orthorhombic LaSrON (Pmma), at 300 K by r2SCAN meta-GGA → a-axis lattice thermal conductivity of a single 100 nm grain 8.8 W/mK, single-grain lattice thermal conductivity κl (b axis, 100 nm grain) 4.7 W/mK, lattice thermal conductivity κL of an individual 100 nm crystallite along the c axis 4.6 W/mK
AgCuScF6 (C2/c) by r2SCAN and HSE06 → static k value 7.2
Sr4Al6O12S (I-43m), holes by r2SCAN + SOC (remark: The holes are so heavy that they may hop rather than move in bands, which the calculation assumes) → Seebeck coefficient (1e+18 cm⁻³ doping, 300 K) 804 uV/K, Seebeck coefficient (1e+19 cm⁻³ doping, 300 K) 606 uV/K, Seebeck coefficient (1e+20 cm⁻³ doping, 300 K) 407 uV/K, Seebeck coefficient (1e+21 cm⁻³ doping, 300 K) 203 uV/K
monoclinic TaLaCa2O6 (Pc), at 300 K by r2SCAN meta-GGA → median phonon MFP for thermal transport 25 nm, median group velocity of heat-carrying phonons 3.0 km/s, median lifetime of heat-carrying phonons 8.1 ps